DFT results

Calculations on interstitial H in amorphous In2O3 (in cells of 150 atoms) (structure 4, 150 atoms per cell) with r2SCAN + transition-state theory (remark: a learned potential made the glass; not checked against measurements) yield a kinetic isotope effect for diffusion, D$_{H}$/D$_{D}$, at 100 °C of 1.6, a kinetic isotope effect for diffusion, D$_{H}$/D$_{D}$, at 200 °C of 1.7, a kinetic isotope effect for diffusion, D$_{H}$/D$_{D}$, at 300 °C of 1.6 and a kinetic isotope effect for diffusion, D$_{H}$/D$_{D}$, at 400 °C of 1.6. Calculations on a-InGaZnO$_{4}$ with interstitial H (structure 7, 168 atoms per cell) with r2SCAN + transition-state theory (remark: a learned potential made the glass; not checked against measurements) yield a kinetic isotope effect for diffusion, D$_{H}$/D$_{D}$, at 100 °C of 3.8, a kinetic isotope effect for diffusion, D$_{H}$/D$_{D}$, at 200 °C of 2.9, a kinetic isotope effect for diffusion, D$_{H}$/D$_{D}$, at 300 °C of 2.4 and a kinetic isotope effect for diffusion, D$_{H}$/D$_{D}$, at 400 °C of 2.1.